Calculated properties

Crystal  Functional  Remark  Result
IrSi on top of AlGaN2(000-1)  r2SCAN with HSE06 band edges  this method failed its lab check  Schottky barrier Φn 1.75 eV; Schottky barrier Φp 2.43 eV
CaNb2O4(100) grown on RuSe2(100)  r2SCAN+rVV10 with HSE06 band edges  -  VBM of CaNb2O4 relative to RuSe2 0.80 eV; CBM of CaNb2O4 relative to RuSe2 1.67 eV
TaON(100) grown on ferroelectric orthorhombic HfO2(100)  r2SCAN+rVV10 with HSE06 band edges  -  VBM of TaON relative to HfO2 1.31 eV; CBM of TaON relative to HfO2 -1.66 eV
Ba2MgWO6(100) grown on BaZnOS(010)  r2SCAN+rVV10 with HSE06 band edges  -  VBM of Ba2MgWO6 relative to BaZnOS -1.19 eV; CBM of Ba2MgWO6 relative to BaZnOS -0.28 eV
F-43m CdS(100) on I-42d CuAlTe2(001), fit 3  r2SCAN+rVV10  not checked against measurements  VBM of CdS relative to CuAlTe2 -1.69 eV; CBM of CdS relative to CuAlTe2 -1.74 eV
In0.25Al0.3125Ga0.4375As0.6875Sb0.3125/Al0.375Ga0.625As0.5625Sb0.4375 heterojunction, coherently strained to (001)-oriented InAs0.3125P0.6875  HSE06 + spin-orbit coupling  -  CBM of Al0.375Ga0.625As0.5625Sb0.4375 relative to In0.25Al0.3125Ga0.4375As0.6875Sb0.3125 0.209 eV; VBM of In0.25Al0.3125Ga0.4375As0.6875Sb0.3125 relative to Al0.375Ga0.625As0.5625Sb0.4375 -0.027 eV; calculated energy gap of In0.25Al0.3125Ga0.4375As0.6875Sb0.3125 0.910 eV; calculated energy gap of Al0.375Ga0.625As0.5625Sb0.4375 1.092 eV
WSi2(001) on top of KAs(001)  r2SCAN+rVV10  this method failed a lab check: work of separation  work of separation per unit area 0.60 J/m2
I4/mcm SrS2(100) on P-3m1 CaZn2As2(10-11)  r2SCAN+rVV10  -  work of separation per unit area 0.66 J/m2; shortest film–substrate distance 2.34 Å; dipole potential step across the interface -0.22 eV